Zn2In2S5 in R3m, at 300 K / r2SCAN+rVV10 / phonon thermal conductivity (κph): 3.4 W m⁻¹ K⁻¹ / isotopically pure κph: 3.4 W m⁻¹ K⁻¹ / κph with boundary scattering for 100 nm grains: 2.3 W m⁻¹ K⁻¹ / lattice heat diffusivity: 2.0 mm²/s / volumetric heat capacity at constant volume: 1.73 MJ/(m³ K) / heat-capacity-weighted anharmonic linewidth (% of frequency): 4.0
LaGaSe2 in Cm, at 300 K / r2SCAN+rVV10 / lattice thermal conductivity along the a axis: 2.2 W m⁻¹ K⁻¹ / κ_lat (b axis): 2.6 W m⁻¹ K⁻¹ / κL,c: 2.5 W m⁻¹ K⁻¹
AgSnTeO6 in C2/c, at 300 K / r2SCAN / lattice thermal conductivity along the a axis: 9.6 W m⁻¹ K⁻¹ / κ_lat (b axis): 8.2 W m⁻¹ K⁻¹ / κL,c: 3.8 W m⁻¹ K⁻¹
Gd3InO6 in Cmc21, at 300 K / r2SCAN / lattice thermal conductivity along the a axis: 3.5 W m⁻¹ K⁻¹ / κ_lat (b axis): 3.8 W m⁻¹ K⁻¹ / κL,c: 5.2 W m⁻¹ K⁻¹